First-principles data

Al2In3P5 (R3m) was studied in DFT (PBE), where its average volume per atom equals 24 Å³/atom.